the aqueous cleavage of the Si-Sn bond of Si(OH)3-SnH3 (a cluster model of SiGeSn) by OH⁻, 3 further explicit waters, etchant at 1 mol/L, associative path by LC-ωPBE-D3(BJ)/SMD//B3LYP-D4 (remark: this method missed its lab check) → G(product complex) − G(separated reactants) at 25 °C -95.0 kJ mol⁻¹
Ge–H cleavage of Ge(OH)₃-H by F⁻ (in water), 3 further explicit waters, etchant at 1 mol/L, associative path by DLPNO-CCSD(T)/CBS//B3LYP-D4 plus ωB97M-V/SMD solvation (remark: this method missed its lab check) → G(product complex) − G(separated reactants) at 25 °C 7.8 kJ mol⁻¹
Si-Si bond cleavage in SiH(SiH₃)₂-SiH₃ (a cluster model of silicon) by OH⁻ in aqueous solution, 3 further explicit waters, etchant at 1 mol/L, associative path by ωB97M-V/C-PCM//B3LYP-D4 (remark: this method missed its lab check) → G(product complex) − G(separated reactants) at 25 °C -59.5 kJ mol⁻¹
aqueous cleavage of the In-O bond of In(OH)2(H2O)-OSn(OH)3 (a cluster model of an oxide of In, Ga, Zn or Sn, such as IGZO or ITO) by H2O2 (keeping its O-O bond), 3 further explicit waters, etchant at 1 mol/L, a path on which the metal first binds the new group by ωB97M-V/SMD//B3LYP-D4 (remark: this method missed its lab check; includes the metal's uptake of water; the metal may hold too few waters; forms with a further bridge, which can be much lower, were left out) → G(product complex) − G(separated reactants) at 25 °C -45.6 kJ mol⁻¹
splitting of Si(OSiH₃)(OH)₂-OSiH₃ (SiO₂ model cluster) at the Si–O bond by H₂O₂ (its O–O bond remaining unbroken) under aqueous conditions, 3 further explicit waters, etchant at 1 mol/L, associative path by DLPNO-CCSD(T)/CBS//B3LYP-D4 plus ωB97M-V/SMD solvation (remark: this method missed its lab check) → G(product complex) − G(separated reactants) at 25 °C 58.2 kJ mol⁻¹
the aqueous cleavage of the In-O bond of [In(OH)3-OSi(OH)3]⁻ (a cluster model of a silicate of In) by HCl, 3 further explicit waters, etchant at 1 mol/L, its parts already together, a path on which the metal first binds the new group by PBE0-D3(BJ)/SMD//B3LYP-D4 (remark: this method missed its lab check; includes the metal's uptake of water; the metal may hold too few waters; forms with a further bridge, which can be much lower, were left out) → G(product complex) − G(separated reactants) at 25 °C -56.9 kJ mol⁻¹
the aqueous cleavage of the Ti-O bond of Ti(OH)3-OSi(OH)3 (a cluster model of a silicate of Ti) by HCl, 3 further explicit waters, etchant at 1 mol/L, its parts already together, a path on which the metal first binds the new group by r2SCAN-D4/SMD//B3LYP-D4 (remark: this method missed its lab check; includes the metal's uptake of water; the metal may hold too few waters; forms with a further bridge, which can be much lower, were left out) → G(product complex) − G(separated reactants) at 25 °C 5.5 kJ mol⁻¹
aqueous cleavage of the Si-Si bond of SiH-Si across the dimer of a nine-atom cage cut from Si(100) and capped with H (a cluster model of silicon) by F⁻, 3 further explicit waters, etchant at 1 mol/L, associative path by LC-ωPBE-D3(BJ)/SMD//B3LYP-D4 (remark: this method missed its lab check) → G(product complex) − G(separated reactants) at 25 °C -7.6 kJ mol⁻¹